Calculated properties

When the (101) surface of PrRhGe (space group Pnma) is calculated with RPBE, the E_ads(C) from RPBE is 2.72 eV.